{"compound": "amorphous InGaZnO_x (In/Ga/Zn molar ratio 1/2/1)", "system": "O atom (bonded to 2 In and 2 Ga; 3.75 Å from the defect) at an O vacancy (charge +2; the missing O was bonded to 1 In, 1 Ga and 1 Zn; nearest metals Zn at 2.1 Å, Ga at 2.7 Å, In at 2.9 Å, Zn at 3.4 Å and Ga at 3.5 Å)", "method": "r²SCAN", "remark": "not checked against measurements; a learned potential made the glass; includes a lasting rearrangement of the glass; without the cell's charged background, about 0.2 eV higher per unit of positive charge; with the core hole its sign may differ", "initial-state O 1s core-level binding energy shift relative to the O average in the defect-free film [eV]": -0.11, "initial-state chemical shift of the O 1s XPS binding energy from the same atom's defect-free value [eV]": -0.11}
{"compound": "Na₃Hg₂", "space_group": "P4₂/mnm", "system": "r2SCAN structure", "method": "r2SCAN with spin–orbit coupling", "Fermi velocity averaged over the Fermi surface [×10⁵ m/s]": 5.25}
{"compound": "(110)-oriented 180° domain wall in tetragonal BaTiO₃", "system": "at -0.5% biaxial strain across the polar axis", "method": "r2SCAN+rVV10", "remark": "not checked against measurements", "computed band gap (of a single domain, on the supercell's k-mesh) [eV]": 2.3, "computed band gap (with the walls, on the supercell's k-mesh) [eV]": 2.4, "valence-band edge shift with respect to the single domain [eV]": -0.01, "change in conduction band minimum from the single-domain value [eV]": 0.06}
{"compound": "amorphous SiO₂ with a surface OH density of 4.1 nm⁻²", "system": "C atom (in a molecule with no bond to the surface; bonded to 3 H and Si; one of 3 alike) of intact adsorbed trimethyl(pyrrolidino)silane, coverage 0.69 per nm²", "method": "r2SCAN on r2SCAN+rVV10 geometries", "remark": "one small patch, and a learned potential made the glass; the surface is metastable, as it has a lower form; at best metastable, as a reacted form is lower", "ground-state q_Bader(C) [e]": -0.75, "Bader charge on C in the core-hole state, including the charge of the hole [e]": -1.40, "adsorbate's uptake of Bader electrons in response to core ionisation (overstates the charge transfer)": 0.05, "difference between the highest and lowest initial-state C 1s shifts of like atoms [eV]": 0.32}
{"compound": "the aqueous cleavage of the Si-F bond of SiH(SiH3)2-F (a cluster model of silicon after a halogen's etch) by water", "system": "3 further explicit waters, in pure water, associative path", "method": "ωB97M-V/SMD//B3LYP-D4", "remark": "this method missed its lab check; the change with temperature is unreliable", "Gibbs free energy barrier at 80 °C (largest rise from the reactants or any preceding minimum) [kJ/mol]": 78.2, "base-10 logarithm of the per-bond Eyring rate (s⁻¹) in neat water at 80 °C": 1.3, "Gibbs free energy barrier at 160 °C (largest rise from the reactants or any preceding minimum) [kJ/mol]": 92.2, "base-10 logarithm of the per-bond Eyring rate (s⁻¹) in neat water at 160 °C": 1.8}
{"compound": "[MnF₂(H₂O)₄] in aqueous solution", "system": "octahedral, sextet", "method": "ωB97M-V/SMD//B3LYP-D4 with no outer waters", "Wiberg bond index (WBI) between Mn and F": 0.24, "Wiberg index of the manganese–water bond": 0.12}
{"compound": "an adlayer of NH3 on Ru(10-15)", "system": "1.35 nm² cell", "method": "rev-vdW-DF2", "remark": "the program warned about an electronic state", "electron work function at a surface coverage of 7.4 nm⁻² [eV]": 2.21, "mean Bader partial charge summed over each adsorbate, at 7.4 adsorbates per square nanometer [e]": -0.03}
{"compound": "Hf(OMe)4 adsorbed on hydroxylated monoclinic ZrO2(-111), with 4.5 bridging OH per nm²", "system": "coverage 0.75 per nm², intact", "method": "rev-vdW-DF2//r2SCAN+rVV10", "remark": "not checked against measurements; counts from the monomer, though the vapour can be largely dimers; a bond of the surface opens", "ΔE_ads (negative means binding) [eV]": -3.57}